| compound | space group | method | result |
|---|---|---|---|
| CsRb2TeF | P4/mmm | r2SCAN+rVV10 | average Cs Bader charge 0.76 e; average Rb Bader charge 0.81 e; average Te Bader charge -1.49 e; average F Bader charge -0.88 e |
| Sr2FeVO6 | No. 123 | DFT-HSE06 | size of the largest magnetic moment inside any iron atomic sphere 3.88 μ_B |
| VTe2 | C2/m | r2SCAN+rVV10 | relative change in magnetic moment per unit volumetric strain, (dM/M)/(dV/V) 0.64; incompressibility K 34.6 GPa |
| Tl5AgI4Br2 | No. 38 | r2SCAN+rVV10 | iodine 5p band centre (filled states only, valence band top at zero) -1.85 eV; 4p orbital population per Br atom (occupied states) 5.4; bromine 4p band centre (filled states only, valence band top at zero) -2.10 eV |
| Rb2Nb2P2S11 | P21/m | r2SCAN+rVV10 | incompressibility 19 GPa |
| LaCoPN | P4/nmm | DFT-r2SCAN | local magnetic moment on Co 0.61 μ_B |
| YCu9In2 | No. 166 | DFT-r2SCAN | interband imaginary permittivity ε″ at 0.5 eV 146; interband imaginary permittivity ε″ at 0.75 eV 74; interband imaginary permittivity ε″ at 1 eV 50; interband imaginary permittivity ε″ at 1.25 eV 32; interband imaginary permittivity ε″ at 1.5 eV 21; interband imaginary permittivity ε″ at 2 eV 17 |
| NaNb4(PO4)6 | R-3 | DFT-r2SCAN | formation enthalpy -2.6 eV/atom |
| PdH6C4O4 | No. 11 | DFT-HSE06 | computed energy band gap 2.5 eV |
| BaMnSi | No. 129 | r2SCAN+rVV10 | abs(C_Q) for Mn 13.8 MHz; highest NQR transition frequency for Mn 4.13 MHz; V_zz(Si) 0.96 ×10²¹ V/m²; asymmetry parameter η of the Si EFG tensor 0.00 |
| ScMg2Au3 | No. 164 | DFT-r2SCAN | average volume per atom 18 Å³/atom |
| La11Mn3C18 | No. 148 | DFT-r2SCAN | electron effective mass m* 1.50 m₀ |